First-principles data

[r²SCAN+rVV10 with HSE06 band edges] lead iodide/PtTeS bilayer: electron barrier from the lower sheet into the upper = 0.848 eV
[r²SCAN+rVV10 with HSE06 band edges] bismuth telluride/In2Se3-oct bilayer: electron barrier from the lower sheet into the upper = 0.123 eV
[r²SCAN+rVV10 with HSE06 band edges] BiITe/zirconium nitride chloride bilayer: electron barrier from the lower sheet into the upper = -0.206 eV